When Pt on Mg's site in MgZnO2 in Pmc21 (an ordered alloy, in the growth that favours it most, with chemical potentials relative to the elements of 0 eV for Pt and -4.79 eV for Mg) is calculated with r²SCAN with HSE06 band edges (remark: the host itself is unstable; the chemical potentials are unsure; not checked against measurements), the formation energy E_f of the defect with charge +2 for a Fermi level at the top of the valence band is -0.50 eV, the formation energy E_f of the defect with charge +1 for a Fermi level at the top of the valence band is 0.82 eV, the formation energy E_f of the defect with charge 0 for a Fermi level at the top of the valence band is 2.96 eV, the formation energy E_f of the defect with charge -1 for a Fermi level at the top of the valence band is 5.87 eV, the formation energy E_f of the defect with charge -2 for a Fermi level at the top of the valence band is 9.48 eV and the ΔHf (EF = E_VBM + Eg/2) is 2.75 eV. We ran r²SCAN on HSE06 geometries on N on O's site next to N on O's site in MgO in Fm-3m (charge +3, spin 1/2, about C2v symmetry, nucleus: O with 6 Mg at 1.91 to 2.18 Å, 3.03 Å from the atom with the most spin, mean of 2 alike) (remark: in a test radical the isotropic part was over 25% off the all-electron value) and found that its ¹⁷O A_iso is -1.89 MHz and its ¹⁷O anisotropic HFCC A_aniso (A∥ = A_iso + 2A_aniso) is -1.18 MHz. We ran r²SCAN on interstitial Ag diffusion in TaN in P-62m and found that its Bader charge on Ag at the saddle point is 0.05 e, its local magnetic moment on Ag in the transition state is 0 μ_B, its defect relaxation volume in the saddle-point configuration is 27.1 Å3, its nearest silver-nitrogen distance at the transition state is 2.01 Å and its nearest silver-tantalum distance at the transition state is 2.40 Å. When Al(N(CH3)2)Br2 adsorbed at the Al termination of D0₂₃ ZrAl3(110) is calculated with r²SCAN+rVV10//rev-vdW-DF2 (remark: the same calculation in rev-vdW-DF2 missed its lab check), the adsorption energy E_ads (negative = bound) is -2.90 eV and the E_f [Al(s)/HBr(g)/CH4(g)/NH3(g)/H2(g) references] is -3.28 eV. When vanadium incorporated on the Si sublattice in β-Si3N4 in P63/m (charge 0, spin 1/2, about Cs symmetry, nucleus: V with 4 N at 1.84 to 1.87 Å, part of the defect and with the most spin) is calculated with HSE (remark: not checked against measurements), the quadrupole coupling constant e²qQ/h for ⁵¹V is 6.15 MHz and the quadrupolar asymmetry parameter ηQ is 0.47. When a Ga atom (bonded to 4 O; 3.27 Å from the defect) at interstitial H (charge -1; as H on metal; nearest metals Ga at 1.6 Å, Ga at 2.7 Å, Zn at 3.0 Å, Zn at 3.0 Å and Ga at 3.1 Å) in amorphous Ga-Zn oxide (Ga:Zn = 2:1) is calculated with LAK on r²SCAN geometries (remark: such values missed their lab check; a learned potential made the glass; usually not the lowest form at this charge), the ⁷¹Ga quadrupolar coupling constant C_Q is 13.2 MHz. We ran LAK on r²SCAN geometries on an O atom (bonded to 1 Ga and 3 Zn; to 2 Ga and 2 Zn without the defect; 2.85 Å from the defect) at an O vacancy (charge +2; the missing O was bonded to 3 Zn; nearest metals Zn at 2.1 Å, Zn at 2.7 Å, Zn at 2.7 Å, Ga at 3.2 Å and Zn at 3.3 Å) in a-GaZnO (Ga:Zn = 1:2) (remark: such values missed their lab check; a learned potential made the glass; includes a lasting rearrangement of the glass) and found that its ¹⁷O C_Q is 1.97 MHz. When Zr substituting for Hf at the (100) twin boundary in monoclinic HfO2 (charge 0, one solute atom per 1.10 nm²) is calculated with GGA-PBEsol (remark: not checked against measurements), the Rice-Wang embrittlement energy per solute atom, signed negative for embrittlers and positive for cohesion enhancers, solute at its lowest-energy site on either fracture surface is -0.16 eV. We ran RPBE on r²SCAN geometries on Ni solute in TiSi in Pnma (Δμi ≤ 0 and vacancy E_f ≥ 0 as the only bounds on the rich limits, no limits from other compounds) (remark: the same calculation in r2SCAN missed its lab check; this route is in doubt) and found that its activation energy for Si-vacancy-mediated diffusion at equilibrium under Ti-rich conditions, referenced to the most stable site is 3.63 eV and its Si-rich equilibrium activation enthalpy of diffusion via V_Si, with its most stable site as the zero of energy is 5.18 eV. When the reaction Sc(OH)2* + F* + H2O(g) → Sc(OH)3* + HF(g) at a top Sc atom (originally bonded to 5 F) on (100) ScF3 at the fivefold site (1.62 nm² supercell) is calculated with RPBE//r²SCAN+rVV10 (remark: not checked against measurements; includes a rearrangement of the surface), the ΔE_rxn for the ligand-uptake step is 0.67 eV. We ran RPBE//rev-vdW-DF2 on MoF6(ads) → MoF5(ads) + F(ads) on Mo(321) at a B precoverage of 16.2 nm⁻² (supercell area of 1.11 nm²) (remark: the surface itself rearranges; the search may have missed a lower arrangement of the layer; DFT didn't follow the whole path) and found that its barrier height from the adsorbed reactant to the transition state is 1.25 eV and its transition-state energy referenced to the vapour-phase reactant is 0.17 eV. We ran PBEsol ΔSCF on r²SCAN+rVV10 geometries on a Si atom (bonded to 2 H and 2 N) of intact adsorbed SiH2(NHtBu)2 on clean Ru(0001) (surface coverage 0.63 nm⁻²) (remark: its lab check passed, but had no case like this; at best metastable, as a reacted form is lower) and found that its Si 2p3/2 core-level binding energy (CLBE, Fermi-level reference, aligned to one measured peak) is 100.75 eV. We ran HISS on an O vacancy with added H near the interface of HfO2 on GaN(0001) (0.8 Å into the amorphous HfO2 from interface 1, the Ga face, (0001), of GaN against HfO2) (remark: one site in one model; one charge is only metastable; includes a wider rearrangement of the stack; the same calculation in HSE06 missed its lab check) and found that its energy of the +1/0 transition level relative to the valence-band edge of GaN is 5.18 eV. We ran rev-vdW-DF2 on solid Fe(C14H8F6) (C14H8F6 has SMILES FC1(F)C(F)(F)C(F)([c-]2cccc2)C1(F)[c-]1cccc1) (molecular crystal, space group P21/c, 4 formula units per primitive cell) and found that its ρ_calc is 2.037 g/cm³, its cell edge length parallel to the unique axis is 15.553 Å and its lowest zone-center optical phonon frequency is 24 1/cm. We ran RPBE on r²SCAN geometries on Re migration by the interstitial mechanism in TiSi2 in Fddd (axes a < b < c) (remark: not checked against measurements) and found that its migration barrier Em (∥ [1-10]) is 0.83 eV, its migration energy for three-dimensional diffusion is 0.89 eV, its formation energy of the highest transition state for Re migration, referenced to bulk Re is 3.70 eV, its true interstitial energy above the ground-state configuration on a host lattice site is 0.20 eV and its interstitial migration energy Em along a path that never takes a substitutional site is 0.63 eV. We ran r²SCAN+rVV10 on Se-for-anion substituted Pca21 Hf0.5Zr0.5O2, 6.25% of the anion sites (stress-free, Hf16Zr16O60Se4 SQS supercell, one configuration) and found that its unit-cell volume per cation site is 34.98 Å3 and its average polar distortion amplitude per anion, measured from the fluorite positions is 0.302 Å. We ran DD-PBE0 on HSE06 geometries on the C-Zn pair (C_O–Zn_Ga) in monoclinic Ga2O3 (charge 0, spin 1/2, on the Ga site with 4 O at a mean 1.84 Å and the O site with 3 Ga at a mean 1.87 Å, about C1 symmetry, nucleus: Ga with 4 O at 1.92 to 2.18 Å and 1 C at 2.00 Å, 2.0 Å from the atom with the most spin) (remark: the isotropic part lacks core polarization) and found that its isotropic hyperfine parameter a(⁶⁹Ga) is -76.0 MHz and its axial hyperfine coupling constant b of ⁶⁹Ga (with A∥ = a + 2b) is 4.86 MHz. We ran HSE on C incorporated on the O sublattice (C_O) in bixbyite In2O3 in Ia-3 (charge +3, spin 1/2, about C1 symmetry, nucleus: In with 5 O at 2.09 to 2.14 Å, 3.64 Å from the atom with the most spin) (remark: this charge is never the stable one; the isotropic part lacks core polarization) and found that its ¹¹⁵In hyperfine A-tensor eigenvalue with the smallest absolute value is 68.7 MHz, its indium-115 hyperfine tensor eigenvalue with the second-largest absolute value is 69.0 MHz and its largest-magnitude principal value of the ¹¹⁵In hyperfine tensor is 71.7 MHz. When Sb solute in Pd2Si in P-62m (Δμi ≤ 0 and vacancy E_f ≥ 0 as the only bounds on the rich limits, no limits from other compounds) is calculated with optB86b-vdW on r²SCAN geometries (remark: not checked against measurements; a lower, disordered structure isn't counted; this route is in doubt), the Pd-rich equilibrium activation enthalpy of interstitial diffusion, with its most stable site as the zero of energy is 5.59 eV and the Si-rich equilibrium activation enthalpy of interstitial diffusion, with its most stable site as the zero of energy is 3.57 eV. When the 21 O atoms (those within 4 Å of the defect) at an O vacancy with one H 4.3 Å away (charge +1; as H on metal; the missing O was bonded to 1 In and 2 Ga; the metals nearest to the vacant site are Ga at 1.9 Å, In at 2.0 Å, Ga at 2.3 Å, In at 2.9 Å and Ga at 3.5 Å) in a-InGaO (In:Ga = 1:2) is calculated with r²SCAN (remark: not checked against measurements; a learned potential made the glass; without the cell's charged background, about 0.2 eV higher per unit of positive charge), the initial-state ⟨EB(defect) − EB(no defect)⟩ for the O 1s level of the same atoms is 0.17 eV. When the band of the symmetric Si-Cl stretch of Cl bonded to Si (mixed with the Si-Si stretch of SiH bonded to two Cl and Si; one mode per cell) at the reacting site after the step SiH2Cl2(g) → SiHCl2* + H* (at an adatom and the nearest rest atom (bare Si and bare Si)) on bare Si(111)-2×2 with adatoms (1.5 nm² surface cell) is calculated with GGA-PBEsol (remark: not checked against measurements; the product may have lower forms; rough, from few k-points), the IIR per cell (in-plane, x + y) is 28 km/mol. When P substituting for Si at the C-core basal-plane 90° Shockley partial in SiC in P63mc (4H polytype, Burgers vector 1/3⟨1-100⟩, line along ⟨11-20⟩, glide plane (0001), core structure: glide set, with the single-period reconstruction, one defect per 12.3 Å of line) is calculated with HSE06 on r²SCAN geometries (remark: not checked against measurements), the ground-state charge of the core-segregated defect with EF at the middle of the band gap is 1 e, the thermodynamically stable defect charge state in bulk, midgap Fermi level is 1 e and the charge transition level ε(+1/-1) at the dislocation core, relative to the bulk VBM is 2.39 eV. We ran ωB97M-V/SMD//B3LYP-D4 on the second intermediate in the aqueous cleavage of the Si-Ge bond of SiH(GeH3)2-GeH3 (a cluster model of SiGe) by F⁻ with NH4⁺ (3 further explicit waters, etchant at 1 mol/L, its parts already together, associative path; at this point: with the bond broken and a new group on the center) and found that its Wiberg bond index of the Si–Ge bond to the leaving group is 0.08, its intrinsic atomic orbital partial charge on the central silicon atom is 0.71 e, its intrinsic atomic orbital (IAO) charge of the departing germanium is -0.32 e and its Wiberg bond index of the newly formed Si–F bond is 0.51. We ran r²SCAN on Cl trapped at a vacancy of Ti in Ti5Si3 in P63/mcm (the lowest of the inequivalent Ti sites, Cl next to 5 Ti) and found that its ħω_min of the three Cl normal modes (frozen host) is 26 meV, its energy quantum of the second-highest of the three localised chlorine vibrations with the host held fixed is 38 meV and its ħω_max of the three Cl modes (fixed host) is 39 meV. We ran RPBE ΔSCF on r²SCAN+rVV10 geometries on a C atom (in C2H6Al; bonded to 3 H and Al; one of 2 alike) of the adsorbed product of the step AlMe3 → AlMe2* + Me* on bare (100) face of TiN (surface coverage 0.86 nm⁻²) (remark: not checked against measurements; the program warned about the relaxation's electronic state; the product may have lower forms) and found that its vacuum-referenced C 1s BE shift (adsorbate-free substrate's work function added) from the vapor-phase AlMe3 value for C with bonds to 3 H and Al is -2.61 eV. When an O atom (bonded to 2 In, 1 Ga and 1 Zn; 3.34 Å from the defect) at an O vacancy (charge +2; the missing O was bonded to 2 In and 1 Ga; nearest metals Ga at 2.1 Å, In at 2.4 Å, In at 2.4 Å, In at 3.5 Å and Ga at 3.7 Å) in amorphous In-Ga-Zn oxide (In:Ga:Zn = 3:2:1) is calculated with r²SCAN (remark: not checked against measurements; a learned potential made the glass; without the cell's charged background, about 0.2 eV higher per unit of positive charge; with the core hole its sign may differ), the initial-state O 1s core-level shift (CLS) from the mean O binding energy in the defect-free film is 0.36 eV and the initial-state oxygen 1s core-electron binding energy minus that of the same atom without the defect is 0.24 eV. We ran optB88-vdW on rev-vdW-DF2 geometries on an ordered monolayer of the amine C4H11N (R-NH2 → RNH2*, R = butyl) on clean (1-102) facet of α-phase Al2O3 (surface density 2.74 molecules per nm², 2 in each cell) (remark: not checked against measurements) and found that its energy change per molecule on reaction of the gas with the uncoated surface (negative if energy is released) is -2.23 eV. When near-interfacial O_i defect in an a-HfO2/a-Al2O3 stack (distance to interface 1 = 1.8 Å, in a-HfO2, local coordination 2 Al + 1 O at q = +2, 4 Al at q = -2) is calculated with HSE (remark: one site in one model; a metastable level; the defect moves or rebonds away from this site; not converged with the cell's size; its depth differs with its charge; this method missed its lab check), the (0/-1) charge transition level above the a-HfO2 VBM is 2.29 eV, the EC − Et (0/-1, a-HfO2) is 3.26 eV, the (0/-1) charge transition level above the a-Al2O3 VBM is 2.43 eV and the EC − Et (0/-1, a-Al2O3) is 3.01 eV. When the Sn-C pair (Sn_C–C_i) in diamond (C) (lowest-energy configuration for each charge state) is calculated with HSE (remark: depends on the cell's size; the spin is unsure), the E(0/1-) - E_VBM is 3.09 eV, the pressure coefficient of the (0/-1) transition level relative to the valence band maximum is 2 meV/GPa and the linear pressure coefficient of E_CBM − ε(0/-1) is 4 meV/GPa. When a C atom (in C4H10Ga; bonded to 3 H and C; one of 2 alike) of reacted GaEt3 (split into C4H10Ga (on Ge) and C2H5 (on Si)) on clean, dimerized Si0.5Ge0.5(100) with p(2x2) dimer buckling (surface coverage 0.82 nm⁻²) is calculated with r²SCAN ΔSCF on r²SCAN+rVV10 geometries (remark: its lab check passed, but had no case like this; one random arrangement of the alloy; other products may be lower), the BE(C 1s) relative to E_vac of the surface prior to adsorption (single-line experimental calibration) is 289.51 eV. We ran HSE on substitutional C on the Si site near the SiO2/4H-SiC(11-20) interface (site with 1 C and 3 O neighbors in amorphous SiO2, 2.0 Å away from interface 2) (remark: one site in one model; its depth differs with its charge; this method missed its lab check) and found that its isotropic C-13 hyperfine coupling of the atom with the most spin at charge state -1 is 214.7 MHz. When CCCHCHCO(ads) → CHCHCC(ads) + CO(ads) on Ir(100) is calculated with r²SCAN+rVV10//rev-vdW-DF2 (remark: the same calculation in rev-vdW-DF2 missed its lab check), the barrier height from the adsorbed reactant to the transition state is 0.30 eV.